First-principles data

Task: estimate the r2SCAN+rVV10 result for (Zn, Si)-codoped w-Al0.67Sc0.33N with Zn on 4.17% and Si on 4.17% of cation sites (zero stress, single Al28Sc16Si2Zn2N48 SQS, monodomain state) (remark: this method missed its lab check).
Answer: piezoelectric strain coefficient d33 22.3 pm/V, piezoelectric strain coefficient d31 -8.1 pm/V, piezoelectric strain coefficient d15 -2.7 pm/V and thin-film piezoelectric coefficient d33,f along c, substrate-clamped 11.88 pm/V

Task: estimate the LAK on r2SCAN geometries result for bulk Ge (Fd-3m) containing As_Ge defects at a site fraction of 0.463% (2.0×10²⁰ cm⁻³) (periodically doped with neutral impurities, r2SCAN cell parameters from before doping, excluding SOC, CB edge read at the L point) (remark: the same calculation in HSE06 missed its lab check; the sampled k-points may miss some valleys).
Answer: upward shift of the absorption onset energy (pristine host, same electron density, uniform neutralising background) 0.168 eV, optical effective mass of the undoped host with the same number of electrons added in a jellium background 0.151 mₑ and bare plasma frequency ω_p of the dopant-free host with equally many electrons in jellium 1.36 eV

Task: estimate the HSE06 on r2SCAN geometries result for an In atom (bonded to 6 O at 2.09 to 2.34 Å) in non-crystalline In–Ga–Zn oxide with [In]:[Ga]:[Zn] = 4:1:1 (quenched sample no. 4, free of defects) (remark: such values missed their lab check, which had only other elements; a learned potential made the glass).
Answer: ¹¹⁵In quadrupole coupling C_Q (eQV_zz/h) -171 MHz

Task: estimate the rev-vdW-DF2//r2SCAN+rVV10 result for the reaction OctSH → C8H17S* + H* (by S-H scission, with the H going to the surface's N; OctSH = 1-octanethiol) on clean TiN(100) surface (1.78 nm² of surface per supercell) (remark: r2SCAN+rVV10 missed its lab check on barriers).
Answer: activation energy E_a referenced to the adsorbed state 0.31 eV and saddle-point energy relative to the isolated reactants -1.00 eV

Task: estimate the r2SCAN-D4/SMD//B3LYP-D4 result for Si–N bond cleavage in Si(NH2)3-N(CH3)2 (a cluster model of SiCN) by H3PO4 in aqueous solution (plus 3 explicit H2O, etchant conc. 1 M, proceeding associatively on a path other than the lowest found) (remark: this method missed its lab check; ωB97M-V's Si-N barriers are far below those from measured etch rates).
Answer: Gibbs free energy barrier at 25 °C (largest rise from the reactants or any preceding minimum) 50.7 kJ mol⁻¹

Task: estimate the r2SCAN+rVV10//rev-vdW-DF2 result for the reaction Ru(C6H6)(chd)* → Ru(chd)* + C6H6* on Ru(0001) precovered with 10.1 H per nm² (1.59 nm² cell, chd: 1,3-cyclohexadiene) (remark: the same calculation in rev-vdW-DF2 missed its lab check on clean surfaces' barriers; the search may have missed a lower arrangement of the layer; the path may rise further; only an estimate, as no saddle converged).
Answer: activation energy from the adsorbed reactant 0.82 eV

Task: estimate the LC-ωPBE-D3(BJ)/SMD//B3LYP-D4 with no outer waters result for the reaction [Hf(OH)4(H2O)2] + CH2O2 ⇌ [Hf(CHO2)(OH)3(H2O)2] + H2O in aqueous solution (ligand, in any protonation state: formate) (remark: not checked against measurements, and ωB97M-V/SMD's mean absolute error on binding constants is 8.1 log units).
Answer: log K value for the reaction at 25 °C 6.5

Task: estimate the r2SCAN+rVV10 result for the reaction CH3* + H* → CH4(g) (recombinative desorption) at two neighbouring top atoms (In-CH3 and Ga-H) on GaN(0001) surface with spectator H adatoms away from the reaction site (H adatoms at 0.75 per surface atom, 1.05 nm² cell).
Answer: zero-point correction to the activation barrier -0.07 eV and zero-point energy correction to the reaction energy to the separated products 0.03 eV

Q: What does PBEsol on HSE06 geometries give for a Hf interstitial in baddeleyite-type hafnium(IV) oxide (charge +3, spin 1/2, about C1 symmetry, nucleus: Hf with 7 O at 2.00 to 2.33 Å and 1 Hf at 2.56 Å, 2.56 Å from the atom with the most spin)?
A: The local spin population from Voronoi analysis is 0.272 electrons.

Q: What does B2GP-PLYP-D3(BJ)//ωB97X-D3(BJ) give for gaseous MnBr(CO) (name: bromo(carbonyl)manganese) (remark: not checked against measurements; spin-contaminated; the ion may have a lower form)?
A: The EA_ad is 1.11 eV and the anion vertical detachment energy is 1.39 eV.

Task: estimate the transition-state theory on optB88-vdW//r2SCAN+rVV10 result for the reaction Mo(CO)6 → Mo(CO)6* (between the inhibitors) at a full inhibitor layer of (dimethylamino)trimethylsilane (bound by SiMe3(NMe2) → SiC5H14N* + ½ H2; 2.0 per nm²) on bare Mo(110) slab (1.54 nm² supercell, gas pressure 10 Pa) (remark: not checked against measurements; from a constrained structure, not a true saddle; its electronic state is in doubt; other bonds change too; the inhibitors move aside, over an unknown barrier; the top may be a constrained point on the way into the layer; with estimated vibrations).
Answer: log10 of the net turnover frequency in s⁻¹ at 150 °C, neglecting competing reactions -6.4, log10 of the net turnover frequency in s⁻¹ at 250 °C, neglecting competing reactions -5.5 and log10 of the net turnover frequency in s⁻¹ at 350 °C, neglecting competing reactions -4.9

Q: What does transition-state theory on rev-vdW-DF2//r2SCAN+rVV10 give for the reaction N-[C6H12BO2]* + MoCl5 → N-MoCl4* + [C6H12BO2]Cl at a full inhibitor layer of pinacolborane (bound by HBpin + H* → BC6H12O2* + H2; 1.7 per nm²) on a-Si3N4 with 4.3 NH2/nm² and 4.3 NH/nm² (1.16 nm² supercell, gas pressure 10 Pa) (remark: not checked against measurements; its edge-sharing tetrahedra may be unusually reactive; one patch of a glass that a learned potential made; the slab has a lower form; with estimated vibrations)?
A: The log10 of the net turnover frequency in s⁻¹ at 250 °C, neglecting competing reactions is -14.9, the log10 of the net turnover frequency in s⁻¹ at 400 °C, neglecting competing reactions is -11.9 and the log10 of the net turnover frequency in s⁻¹ at 550 °C, neglecting competing reactions is -9.9.

Task: estimate the r2SCAN result for an O atom (bonded to 1 In and 2 Ga; 3.72 Å from the defect) at interstitial H (charge -1; as H on metal; nearest metals Ga at 1.7 Å, In at 2.0 Å, Ga at 3.3 Å, In at 3.3 Å and In at 3.4 Å) in amorphous In-Ga oxide (In:Ga = 1:1) (remark: not checked against measurements; a learned potential made the glass; usually not the lowest form at this charge; without the cell's charged background, about 0.2 eV higher per unit of positive charge; with the core hole its sign may differ).
Answer: initial-state O 1s core-level binding energy shift relative to the O average in the defect-free film 0.00 eV and initial-state contribution to the O 1s binding energy shift, referenced to the same atom with no defect present -0.06 eV

Task: estimate the PBE0-D3(BJ)//ωB97X-D3(BJ) result for gaseous NMe2⁺ (triplet, cation of: dimethylaminyl radical) (remark: a ground state's spin is unsure; the ion is taken intact, though it has a lower isomer).
Answer: triplet-to-singlet electronic energy change 0.21 eV

Q: What does r2SCAN give for an O atom (bonded to 2 In, 1 Ga and 1 Zn; 3.07 Å from the defect) at an O vacancy holding one H (charge -1; as H on metal; the missing O was bonded to 2 In, 1 Ga and 1 Zn; nearest metals In at 1.3 Å, In at 2.1 Å, Ga at 2.3 Å, Zn at 2.7 Å and Ga at 3.4 Å) in a-InGaZnO4 (cooling rate 3 K/ps) (remark: not checked against measurements; a learned potential made the glass; metals trap two of the electrons, and in HSE06 such forms are almost never as stable as charge +1; without the cell's charged background, about 0.2 eV higher per unit of positive charge; with the core hole its sign may differ)?
A: The initial-state O 1s core-level binding energy shift relative to the O average in the defect-free film is -0.15 eV and the initial-state contribution to the O 1s binding energy shift, referenced to the same atom with no defect present is -0.12 eV.

Task: estimate the r2SCAN result for an O atom (bonded to 1 In and 2 Ga; 3.44 Å from the defect) at an O vacancy holding one H (charge +1; as H on metal; the missing O was bonded to 1 In and 2 Ga; nearest metals Ga at 1.8 Å, In at 2.2 Å, Ga at 2.3 Å, Ga at 3.4 Å and Ga at 3.7 Å) in amorphous In-Ga oxide (In:Ga = 1:5) (remark: not checked against measurements; a learned potential made the glass; without the cell's charged background, about 0.2 eV higher per unit of positive charge; with the core hole its sign may differ).
Answer: initial-state O 1s core-level binding energy shift relative to the O average in the defect-free film 0.10 eV and initial-state contribution to the O 1s binding energy shift, referenced to the same atom with no defect present 0.07 eV

Q: What does one-shot HSE06 on r2SCAN+rVV10 orbitals and geometries give for a free-standing (110) film of 8 cation layers cut from polar orthorhombic (Pca21) Hf0.5Zr0.5O2 (polar axis c, Hf and Zr in alternate planes, with 3 H2O taken up on each face per 37 Å² cell) (remark: not checked against measurements; sensitive to the arrangement of H; the k-mesh can miss a band edge)?
A: The mean electron affinity χ of the two faces, referenced to the bulk conduction band minimum is 0.78 eV.

Q: What does r2SCAN+rVV10 give for the reaction O-H* + MoOCl4 → O-MoOCl3* + HCl on amorphous Al2O3 with 7.2 OH per 100 Å² of surface (1.11 nm² of surface per supercell) (remark: one patch of a glass that a learned potential made; other bonds change too; the slab has a lower form)?
A: The Bader charge on the reacting O atom in the transition state is -1.19 e, the Bader charge on the reacting H atom in the transition state is 0.54 e, the Bader charge on the reacting Mo atom in the transition state is 2.52 e and the Bader charge on the reacting Cl atom in the transition state is -0.62 e.

Q: What does ωB97M-V/C-PCM//B3LYP-D4 give for aqueous-phase Si–C bond cleavage by H2O in a SiF3-CH3 cluster model of low-k organosilicate glass (2 additional explicit water molecules, pure water, associative mechanism) (remark: this method missed its lab check; the change with temperature is unreliable)?
A: The log10 of the pseudo-first-order Eyring rate constant per bond in s⁻¹ at 80 °C in pure water is -12.7 and the log10 of the pseudo-first-order Eyring rate constant per bond in s⁻¹ at 160 °C in pure water is -9.7.

Q: What does r2SCAN give for (Sr, Ta) co-doped monoclinic ZrO2 (P21/c) with 3.12% Sr and 6.25% Ta on the cation sites (relaxed lattice parameters and positions (zero stress), one Zr29Ta2SrO64 SQS, no configurational averaging)?
A: The ⟨ε^S⟩, static relative permittivity is 20.9, the smallest principal value of ε_r^S (static) is 16.8, the intermediate principal low-frequency dielectric constant at constant strain, ionic plus electronic is 22.1 and the ε_max^S (static, largest principal value) is 23.8.

Task: estimate the r2SCAN result for B on the Al site in ordered Ga0.125Al0.875N in Cm (chemically ordered alloy, 4b site, 4 N neighbors, mean bond length 1.89 Å).
Answer: QTAIM charge of the B atom with the defect in the 0 charge state 2.20 e

Q: What does r2SCAN ΔSCF give for an O atom (of a hydroxyl; neighbours In at 2.13 Å (which has 6 O), In at 2.19 Å (5 O), In at 2.30 Å (6 O); H at 1.000 Å; 1.0 Å from the defect) at interstitial H (charge +1; as a hydroxyl; nearest metals Ga at 2.5 Å, In at 2.6 Å, In at 2.6 Å, In at 2.9 Å and In at 2.9 Å) in a-InGaO (In:Ga = 1:2) (remark: a learned potential made the glass; includes a lasting rearrangement of the glass; without the cell's charged background, about 0.2 eV higher per unit of positive charge)?
A: The E_B(O 1s) − ⟨E_B(O 1s, defect-free film)⟩ is 1.09 eV.

Q: What does rev-vdW-DF2 give for BHOCH(CH2N(CH3)2)(CH3) on Cu(111)?
A: The net adsorbate charge (Bader partitioning of the electron density) is -0.10 e, the ΔΦ (after minus before adsorption) at one adsorbate per 0.9 nm² is -1.22 eV and the highest harmonic vibrational frequency of the adsorbate is 3034 cm-1.

Task: estimate the harmonic transition-state theory on optB88-vdW//rev-vdW-DF2 result for the decomposition of chemisorbed or physisorbed CH3C(CH2)CH3 to surface-bound CH3C(CH2)CH2 and H on Al/Ni-terminated NiAl(110) (remark: the same calculation in rev-vdW-DF2 missed its lab check on barriers).
Answer: log10 k_fwd (s⁻¹) at 200 °C 3.4, log10 k_fwd (s⁻¹) at 300 °C 4.8, log10 k_fwd (s⁻¹) at 400 °C 5.9, log10 of the site-normalized backward rate constant in s⁻¹ at unit coverages, 300 °C 7.9 and common logarithm of the reaction probability per molecule striking the surface from the gas at 300 °C -6.2